First-principles data

[PBE0-1/3] In2O3 in Pbcn, +3% biaxial strain in the (010) plane, other dimensions held: calculated E_gap = 3.6 eV; vs lab value: unstrained In2O3 (Ia-3): band gap = 2.62 eV (single crystal, indirect forbidden, optical absorption)
[PET-MAD-S 1.6 (machine-learned potential)] MgSnN₂ in I4̄2d, #122: average volume per atom = 14 Å³/atom
[hybrid DFT (HSE06)] KBeP in P6̄m2, #187: me* = 0.49 m0
[hybrid DFT (HSE06)] MgTiCuZn in F4̄3m, #216, at 5 GPa (remark: without LO-TO splitting): highest phonon wavenumber at q = 0 (without LO–TO splitting) = 306 1/cm
[PBEsol+SOC] NbTi₃N₄ in Pmmm, #47: density of states within about 0.2 eV of the Fermi energy = 0.411 states/eV per atom
[rVV10] ZrSe₂ in R3̄m, #166, on the lattice of ZrS2 (remark: without LO-TO splitting): highest phonon wavenumber at q = 0 (without LO–TO splitting) = 266 1/cm
[hybrid DFT (HSE06)] PdNi2Ga in P4/mmm (remark: doubtful: it relaxed to a cell whose proportions differ from the given one's by over 8%; without LO-TO splitting): highest phonon wavenumber at q = 0 (without LO–TO splitting) = 242 1/cm
[DFT-PBEsol] RbCd₂BO₃BrCl in R3, #146 (remark: without LO-TO splitting): highest phonon wavenumber at q = 0 (without LO–TO splitting) = 1229 1/cm